Simulation summary

Crystal, System, Theory, H-C distance (bond that the reaction forms) [Å], H-C Mayer bond order (bond that the reaction forms)
first-order saddle point on the gas-phase protolysis pathway from Mo(CH2CHCH2)4 + HI to Mo(CH2CHCH2)3I + CH3CHCH2, "singlet pathway, elementary step 1 of 2", ωB97X-D3(BJ), 1.33, 0.46